Computed values

According to DFT-PBEsol, SnGeSi6 in R3m, #160 has a volume of 21.9 A^3/atom.
At the rev-vdW-DF2 level, HfZrTiN3 in Imm2, #44 (-1.5% biaxial strain in the (001) plane) shows a volume of 10.9 A^3/atom.